DFT results

PET-OMat-S (machine-learned potential) run on CoPd2Sc4Zn (R-3m) finished: compression modulus = 98 GPa
PBEsol+U+SOC run on Al3CuP2S2 (P-4m2), on the lattice of CuAl3P2Se2 finished: compression modulus = 58 GPa